DFT results

N vacancy with added H and F near the interface of Si3N4 on Si(001), d_int = 0.1 Å (in Si, from interface #1); HISS (remark: one site in one model; not checked against measurements); passivation reaction energy (negative if exothermic) exchanging atoms with H₂ molecules and F₂ molecules at a Fermi level at mid-gap of Si -6.01 eV; passivation reaction energy (negative if exothermic) from HF (Fermi level at mid-gap of Si) -2.97 eV